Simulation summary

## GaBP2 (R3m)
optPBE-vdW results
orientationally averaged effective hole mass (harmonic average): 0.263 m_0